DFT results

r2SCAN+rVV10 run on magnesium gallium tin arsenide (MgGa2SnAs4) (I-42m, No. 121) finished: density = 4.87 g/cm³, decomposition energy (negative if stable) = 24 meV atom⁻¹, energy of cohesion = 3.35 eV per atom
r2SCAN+rVV10 run on Sr3Te2S (P-3m1, No. 164) finished: density = 4.54 g/cm³, decomposition energy (negative if stable) = 37 meV atom⁻¹, energy of cohesion = 4.47 eV per atom
DFT-r2SCAN run on lutetium silver scandium sulfide (LuAg4Sc3S8) (P3m1, No. 156) finished: density = 4.86 g/cm³, decomposition energy (negative if stable) = 8 meV atom⁻¹, energy of cohesion = 4.65 eV per atom
DFT-r2SCAN run on MoBe2 intermetallic (P6_3/mmc, No. 194) finished: density = 6.09 g/cm³, decomposition energy (negative if stable) = -108 meV atom⁻¹, energy of cohesion = 4.74 eV per atom, DOS(EF) = 0.21 per eV per atom
DFT-r2SCAN run on V3AgZn2 intermetallic (Cmme, No. 67), ISPIN = 1 finished: density = 7.67 g/cm³, energy of cohesion = 3.30 eV per atom
DFT-r2SCAN run on Al12Hf35N25 (Amm2) finished: density = 11.62 g/cm³, decomposition energy (negative if stable) = 91 meV atom⁻¹, energy of cohesion = 6.75 eV per atom, DOS(EF) = 0.24 per eV per atom
DFT-HSE06 run on Si39C41 (P-4m2, No. 115) finished: density = 3.24 g/cm³, decomposition energy (negative if stable) = 43 meV atom⁻¹
DFT-r2SCAN run on lanthanum niobium vanadium oxide (La2NbVO6) (P2_1/c, No. 14) finished: density = 6.66 g/cm³, decomposition energy (negative if stable) = 44 meV atom⁻¹, energy of cohesion = 6.82 eV per atom
DFT-r2SCAN run on BaSc2Te4 (Cmcm) finished: density = 5.39 g/cm³, decomposition energy (negative if stable) = 44 meV atom⁻¹, energy of cohesion = 4.35 eV per atom
DFT-r2SCAN run on PdPt2Ag12Au21 (P-1) finished: density = 15.91 g/cm³, decomposition energy (negative if stable) = 7 meV atom⁻¹, energy of cohesion = 3.45 eV per atom, DOS(EF) = 0.26 per eV per atom
DFT-r2SCAN run on KCa4P2Br3 (R-3m) finished: density = 2.92 g/cm³, decomposition energy (negative if stable) = 9 meV atom⁻¹, energy of cohesion = 3.83 eV per atom
DFT-r2SCAN run on yttrium nickel rhodium antimonide (Y2NiRhSb2) (I-42d, No. 122) finished: density = 7.27 g/cm³, energy of cohesion = 4.92 eV per atom, DOS(EF) = 0.688 per eV per atom
r2SCAN+U run on calcium cobalt aluminum oxide (CaCo7Al16O32) (P-43m, No. 215) finished: density = 4.28 g/cm³, decomposition energy (negative if stable) = 20 meV atom⁻¹
DFT-r2SCAN run on Ag3SiO4 (P4/nmm, No. 129) finished: density = 6.39 g/cm³, decomposition energy (negative if stable) = 55 meV atom⁻¹, energy of cohesion = 4.26 eV per atom, DOS(EF) = 0.23 per eV per atom
DFT-r2SCAN run on BaSrBiInO6 (Pc, No. 7) finished: density = 7.27 g/cm³, decomposition energy (negative if stable) = 9 meV atom⁻¹, energy of cohesion = 4.67 eV per atom
r2SCAN+rVV10 run on KErTe2 (R-3m) finished: density = 5.60 g/cm³, decomposition energy (negative if stable) = -156 meV atom⁻¹
DFT-r2SCAN run on ruthenium zinc hydride (RuZn2H6) (Fm-3m, No. 225) finished: density = 5.87 g/cm³, energy of cohesion = 2.54 eV per atom
DFT-r2SCAN run on HoScRe3Os intermetallic (P6_3mc, No. 186) finished: density = 15.11 g/cm³, decomposition energy (negative if stable) = 10 meV atom⁻¹, DOS(EF) = 0.89 per eV per atom
DFT-r2SCAN run on lanthanum europium nitride (LaEuN3) (Cmcm, No. 63) finished: density = 7.03 g/cm³, energy of cohesion = 5.17 eV per atom, DOS(EF) = 0.378 per eV per atom
DFT-r2SCAN run on calcium zirconium sulfide (R-3, No. 148) finished: density = 3.15 g/cm³, energy of cohesion = 5.36 eV per atom
DFT-r2SCAN run on silver metavanadate (Pnma, No. 62) finished: density = 4.76 g/cm³, energy of cohesion = 5.02 eV per atom [experimental value: AgVO3 (orthorhombic): density 5200 kg/m³, or 5.2 g/cm³]
DFT-r2SCAN run on La3Co4Si2B2I (I-4m2, No. 119) finished: density = 6.35 g/cm³, decomposition energy (negative if stable) = 69 meV atom⁻¹, energy of cohesion = 5.11 eV per atom, DOS(EF) = 0.49 per eV per atom
DFT-r2SCAN run on LiYH4 (P-42c) finished: density = 2.52 g/cm³, decomposition energy (negative if stable) = 97 meV atom⁻¹, energy of cohesion = 3.04 eV per atom
DFT-r2SCAN run on nickel aluminum silicide (Ni7Al6Si2) (R-3m, No. 166) finished: density = 5.78 g/cm³, decomposition energy (negative if stable) = 27 meV atom⁻¹, energy of cohesion = 4.83 eV per atom, DOS(EF) = 0.38 per eV per atom